When a nearest-neighbor Sc(Al)–Mg(Al) pair in wurtzite AlN (charge 0, spin 1/2, about Cs symmetry, nucleus: Al with 4 N at 1.87 to 1.90 Å, 1.9 Å from the atom with the most spin) is calculated with HSE06, the aluminum-27 nuclear quadrupole coupling eQV_zz/h is 5.44 MHz, the quadrupolar asymmetry parameter ηQ is 0.57, the net spin within the atom's Voronoi cell is -0.006 electrons, the local s-channel spin population (PAW-sphere projection) is -0.003 electrons, the spin-up minus spin-down p occupation in the atom's PAW sphere is -0.005 electrons and the integrated d spin density inside the atomic PAW sphere is 0.002 electrons. When vanadium replacing aluminum in alpha-Al2O3 [R-3c] (charge +1, spin 1/2, about C1 symmetry, nucleus: Al with 6 O at 1.85 to 1.96 Å, 3.28 Å from the atom with the most spin) is calculated with DD-PBE0 on HSE06 geometries (remark: the sign means little, as η is near 1), the aluminum-27 nuclear quadrupole coupling eQV_zz/h is -1.47 MHz.